Computed values

Al₂Pd₃Hf [P3̄m1] was studied in PBEsol, where its density of states within about 0.4 eV of the Fermi energy equals 0.465 states/eV per atom, its arithmetic mean of the Voigt and Reuss shear moduli equals 36.33 GPa, its VRH Young's modulus equals 101.7 GPa, its c11 equals 227.5 GPa, its c12 equals 138.3 GPa and its c13 equals 147.2 GPa.
Within r²SCAN+rVV10, a silicon dopant on an aluminum site (SiAl) (site 2 of 3) in Al₆Ga₂Sr [P4/mmm] (1 in 24) is found to have a density of states within about 0.4 eV of the Fermi energy of 0.406 states/eV per atom.
an In₃RuY₃Ge₂(101̄0) slab [P6̄2m] (6.3 Å film) was studied in r2SCAN, where its mean nearest-neighbor separation equals 2.835 angstrom, its separation of the film's two opposite outermost atomic planes equals 4.852 angstrom and its minimum distance between any two atoms equals 2.748 angstrom.
SnSr₂Ba₃S₆ [C2] was studied in PET-MAD-S 1.6 (machine-learned potential), where its incompressibility equals 43 GPa.
An antimony dopant on a selenium site (SbSe) in GaPSe₄ [P4̄2c] (1 in 32) was studied in TM, where its total magnetic moment per cell equals 1 μB and its largest atomic spin magnetic moment equals 0.144 μB.
A cadmium dopant on a copper site (CdCu) in CuNaKAs [P2₁/m] (1 in 8) was studied in HSE06 (remark: doubtful: it includes the strain energy of another functional's geometry), where its energy of substitution equals 1.09 eV.
CoW [R3̄m] was studied in PBEsol, where its density of states within about 0.2 eV of the Fermi energy equals 1.088 states/eV per atom, its mean Fermi speed equals 4.268 10⁵ m/s, its spin polarization P close to the Fermi level equals -10.51 % and its largest atomic spin magnetic moment equals 0.506 μB.
a FeAsSe(110) slab [P2₁/c] (11.8 Å film) was studied in r2SCAN (remark: doubtful), where its mean nearest-neighbor separation equals 2.343 angstrom, its separation of the film's two opposite outermost atomic planes equals 12.36 angstrom and its minimum distance between any two atoms equals 2.310 angstrom.
A titanium dopant on a zirconium site (TiZr) (next to 6 S) in Sn₃Zr₂S₇Se₃ [P1] (1 in 4) was studied in r²SCAN+D3(BJ), where its a equals 3.687 angstrom, its unit cell dimension b equals 8.808 angstrom, its cell length c equals 11.46 angstrom, its ⟨d_NN⟩ (dopant site, 6-fold coordination) equals 2.463 angstrom and its relative variation of the volume per atom equals -1.374 %.
An aluminum dopant on a cobalt site (AlCo) (next to 9 Co and 3 Pd) in PdCo [P6̄m2] (25% Al) was studied in HSE06 (remark: doubtful: the run may have ended in a false, metastable or unconverged electronic or spin state), where its density of states within about 0.4 eV of the Fermi energy equals 0.354 states/eV per atom, its spin polarization P close to the Fermi level equals -30.42 %, its total magnetic moment per cell equals 7.289 μB and its largest atomic spin magnetic moment equals 2.412 μB.
A neutral vacancy on the sulfur sublattice (VS) (site 1 of 6) in Zn₇S₆Te [Cm] (42-atom cell) was studied in revPBE0 (remark: doubtful: the step to a band edge, which was taken from another method's bands, may not hold here), where its computed largest energy gap near the Fermi level equals 2.792 eV and its computed ε(lowest unoccupied) − ε(highest occupied) equals 2.792 eV.
Within PBEsol, GaFeRuHf [F4̄3m] is found to have a density of states within about 0.4 eV of the Fermi energy of 0.963 states/eV per atom, a spin polarization P close to the Fermi level of -53.00 % and a largest atomic spin magnetic moment of 0.805 μB.